Computed values

| Compound | Symmetry | System | Theory | Result |
|---|---|---|---|---|
| tungsten digermanide | No. 62 | - | r2SCAN, with independent particles | film extinction coefficient at 365 nm 2.23; 365 nm refractive index (RI) of the film 4.51 |
| ZrFe3Si2 | P6/mmm | (21-31) surface | r2SCAN | surface formation energy 2.24 J m-2 |